Co(Me-amd) adsorbed on Si-terminated CoSi2(111), Me-amd: N,N'-dimethylacetamidinate by rev-vdW-DF2 => minimum adsorbate–surface Co–Si distance 2.26 Å, shortest adsorbate-surface Co-Co bond length 2.54 Å, minimum adsorbate–surface N–Si distance 1.83 Å, largest C-N bond length inside the adsorbate 1.47 Å, carbon–carbon bond length in the adsorbate 1.50 Å, intra-adsorbate Co–N bond length 1.90 Å